1. pair of neutral He and Mg atoms in vacuum, lowest-lying state found, measured from the free-atom dissociation limit: scalar-relativistic MP2 (remark: not checked against measurements) two-body interaction energy at 0.05 Å separation 5043.8 eV, two-body interaction energy at 0.07 Å separation 3250.3 eV, two-body interaction energy at 0.1 Å separation 1967.7 eV, two-body interaction energy at 0.125 Å separation 1396.8 eV, two-body interaction energy at 0.15 Å separation 1032.7 eV, two-body interaction energy at 0.2 Å separation 613.0 eV
2. 3C-SiC, Nb dopant on a Si site (Nb_Si), charge state +1, free-carrier scattering neglected: PBEsol (partly with r2SCAN force constants) + T-matrix and Boltzmann transport (remark: the same calculation in r2SCAN missed its lab check on dopants that give free carriers; the defect's scattering is probably a little low; may not be converged in the phonon mesh; from a small supercell, whose images affect the defect strongly) number density of defects degrading the 300 K lattice thermal conductivity by 10% 1.9e+18 cm^-3, number density of defects degrading the 300 K lattice thermal conductivity by 50% 5.1e+19 cm^-3
3. β-Si3N4 (P63/m), O on N's site next to interstitial O, charge -3, on the N site with 3 Si at 1.73 to 1.74 Å: r2SCAN (remark: such values missed their lab check) initial-state N 1s core-level binding energy shift relative to the pristine crystal for an atom 3.1 Å from the defect center -1.26 eV, nitrogen 1s initial-state core-level shift (CLS) in binding energy with respect to the pristine crystal, for the one atom with the lower value among 2 inequivalent types 3.4 Å from the center of the defect -1.90 eV, initial-state ΔEB(N 1s) w.r.t. perfect crystal (one atom at r = 3.4 Å from defect center, higher-valued of 2 site types at this r) -1.52 eV
4. amorphous multicomponent oxide with In, Ga and Zn cations in a mole ratio of 1:4:1, In atom (bonded to 5 O; 3.10 Å from the defect) at interstitial H (charge +1; as a hydroxyl; nearest metals Ga at 2.5 Å, In at 2.7 Å, Ga at 2.8 Å, In at 3.1 Å and Ga at 3.2 Å): LAK on r2SCAN geometries (remark: such values missed their lab check, which had only other elements; a learned potential made the glass) ¹¹⁵In C_Q -201 MHz
5. O-deficient site (V_O) with added N close to the a-Al₂O₃/a-InGa₃Zn₂O₈ interface, 4.9 Å from interface 1 on the amorphous InGa₃Zn₂O₈ side: HSE06 (remark: one site in one model; shallow levels aren't counted; includes a wider rearrangement of the stack) lowest-formation-energy charge state with the Fermi level at the valence band edge of amorphous InGa₃Zn₂O₈ 3 e, stable charge state at the CBM of amorphous InGa₃Zn₂O₈ -1 e
6. gas-phase dissociative ionization e⁻ + ZnH(NMe2) → ZnH⁺ + NMe2 + 2 e⁻: PBE0-D3(BJ)//ωB97X-D3(BJ) (remark: not checked against measurements) thermodynamic energy threshold E_thr at 0 K 10.73 eV
7. α-quartz SiO₂, N-C pair (N_O–C_Si), charge 0, spin 1/2, about C1 symmetry, nucleus: C with 3 O at 1.39 Å and 1 N at 1.43 Å, part of the defect, 1.43 Å from the atom with the most spin: PBEsol on HSE06 geometries ¹³C Fermi contact term a -25.0 MHz, ¹³C anisotropic hyperfine parameter b (A∥ = a + 2b) 1.97 MHz, site spin magnetisation (Voronoi-cell integration) -0.005 electrons
8. wurtzite CoO(0001) with 5.7 bridging OH per nm² (a model of native cobalt oxide), reaction Ru(tmm)(CO)3 → C7H5O3Ru* + H* (by C-H scission, and then H2O leaves to the gas; Ru(tmm)(CO)3 = tricarbonyl(trimethylenemethane)ruthenium) at a full inhibitor layer of acetylacetone (enol) (bound by Hacac + OH* → C5H7O2* + H2O; 2.8 per nm²), 1.40 nm² supercell: HSE06-D3(BJ)//r2SCAN+rVV10 (remark: not checked against measurements) transition-state level, with the zero of energy at the separated reactants 1.63 eV, surface reaction barrier starting from the adsorbed state 2.15 eV, ΔETS = ETS(with inhibitor) − ETS(without inhibitor), best site on each surface 1.36 eV, adsorbed-product state energy with respect to the isolated reactants 1.57 eV, reaction energy to the fully separated products, referenced to the separated reactants 2.78 eV